Computed values

## Na2AgMgF6 in P21/c, monoclinic
r²SCAN results
AFM–PM transition temperature TN: 0.95 K
T_MFA: 4.5 K